Simulation summary

HSE06 predicts that F-for-O substitution in the Mo(110)/a-SiO$_2$/Mo(110) stack (excess O: 1.8 nm⁻²) (site in the amorphous SiO$_2$ film with 2 Si bonds, 4.6 Å from the electrode's outermost plane at interface 1, 8.9×10¹³ cm⁻²) (remark: one site in one model; includes another atom's leaving its site; includes a wider rearrangement of the stack; not checked against measurements) has a formation energy with E$_F$ at the electrode Fermi level, relative to F$_2$ and O$_2$ molecules of 0.29 eV.
HSE06 predicts that C on the O site of o-Hf$_{0.5}$Zr$_{0.5}$O$_2$ sandwiched between TiN(111) electrodes having 5.6 more O per nm² (in o-Hf$_{0.5}$Zr$_{0.5}$O$_2$, 6.7 Å from the electrode surface plane at interface 1, 2 Hf + 1 Zr site coordination, areal density 6.3×10¹³ cm⁻²) (remark: one site in one model; includes a wider rearrangement of the stack; run without spin; not checked against measurements) has a formation energy E$_{form}$ at the metal electrode's Fermi level (chemical potentials from graphite and the O$_2$ molecule) of 5.57 eV.
GGA-PBEsol predicts that an N vacancy in a stack of amorphous Ta2O5 between TiN(001) electrodes with 5.2 more O per nm² (4.3 Å inside the electrode from interface 1, at a site bonded to 6 Ti, 8.6×10¹³ per cm²) (remark: one site in one model; not checked against measurements) has a formation energy with E$_F$ at the electrode Fermi level, relative to N$_2$ molecules of 2.88 eV.
GGA-PBEsol predicts that a Ta vacancy in a stack of amorphous HfO2 between TaN(001) electrodes (electrode surface layer at interface 1, local coordination 5×N + 1×O, areal concentration 8.0×10¹³ cm⁻²) (remark: one site in one model; not checked against measurements) has a formation energy at the electrode's Fermi level (against bcc Ta) of 0.66 eV.
r²SCAN gives B interstitial in a TiN(001)/amorphous HfO$_2$/TiN(001) stack containing 5.2 additional O per nm² (2.4 Å from the outermost atomic plane of the electrode at interface 1, 8.6×10¹³ cm⁻²) (remark: one site in one model; includes a wider rearrangement of the stack; not checked against measurements) a formation energy at the electrode's Fermi level (against α-rhombohedral B) of -1.56 eV.
LAK gives an O vacancy in a stack of amorphous Al$_2$O$_3$ sandwiched between TaN(001) electrodes (site in the amorphous Al$_2$O$_3$ film with 4 Al bonds, 3.9 Å from the electrode's outermost plane at interface 1, 8.0×10¹³ cm⁻²) (remark: one site in one model; includes another atom's leaving its site; includes a wider rearrangement of the stack; not checked against measurements) a formation energy with E$_F$ at the electrode Fermi level, relative to O$_2$ molecules of 6.00 eV and an energy to move O from this site to the nearer interface (negative if favorable) of 0.60 eV.
GGA-PBEsol gives Si on Hf's site in a stack of amorphous HfO2 and amorphous SiO2 between TiN(001) electrodes with 1.7 more O per nm² (3.4 Å from the electrode's outer plane at interface 1 (with the amorphous HfO2), in the amorphous HfO2, at a site bonded to 1 N + 6 O, 8.6×10¹³ per cm²) (remark: one site in one model; not checked against measurements) a formation energy E$_f$ with E$_F$ set by the electrode (Si and hcp Hf references) of 2.95 eV.
r²SCAN predicts that an O vacancy in an m-HfO$_2$(010) stack contacted on both sides by Pt(111) electrodes (N = 9.4×10¹³ cm⁻², m-HfO$_2$ site coordinated to 3 Hf, 9.7 Å from the electrode's outermost plane at interface 2) (remark: one site in one model; includes a wider rearrangement of the stack; a lone defect's would differ; not checked against measurements) has a formation energy with E$_F$ at the electrode Fermi level, relative to O$_2$ molecules of 5.48 eV, an energy change on transferring O from this site to an interstitial site within the gate metal (negative if favorable) of 6.57 eV and an energy to move O from this site to the nearer interface (negative if favorable) of 2.75 eV.
r²SCAN gives Si on Al's site in a stack of amorphous Al2O3 between Ru(0001) electrodes (2.4 Å from the electrode's outer plane at interface 1, at a site bonded to 3 O + 2 Ru, 10.5×10¹³ per cm²) (remark: one site in one model; not checked against measurements) a formation energy at the electrode's Fermi level (against Si and fcc Al) of 1.11 eV.
HSE06 gives an O vacancy in a stack of amorphous HfO2 between W(110) electrodes (1.3 Å from the electrode's outer plane at interface 2, at a site bonded to 1 Hf + 3 W, 8.8×10¹³ per cm²) (remark: one site in one model; not checked against measurements) a formation energy with E$_F$ at the electrode Fermi level, relative to O$_2$ molecules of 4.08 eV, an energy change on transferring O from this site to an interstitial site within the gate metal (negative if favorable) of 4.60 eV and an energy to move O from this site to the nearer interface (negative if favorable) of -0.57 eV.
r²SCAN gives interstitial Cl in a heterostructure of monoclinic ZrO$_2$(010) between TiN(001) electrodes carrying 5.5 extra O per square nanometre (2.3 Å from the outermost atomic plane of the electrode at interface 1, 9.2×10¹³ cm⁻²) (remark: one site in one model; not checked against measurements) a formation energy with E$_F$ at the electrode Fermi level, relative to Cl$_2$ molecules of 0.24 eV.
LAK predicts that O vacancy in amorphous SiO$_2$ stack with TaN(001) electrodes and 4.0 extra O per nm² (site in the amorphous SiO$_2$ film with 2 Si bonds, 7.6 Å from the electrode's outermost plane at interface 1, 8.0×10¹³ cm⁻²) (remark: one site in one model; not checked against measurements) has a formation energy with E$_F$ at the electrode Fermi level, relative to O$_2$ molecules of 6.12 eV and an energy to move O from this site to the nearer interface (negative if favorable) of 2.25 eV.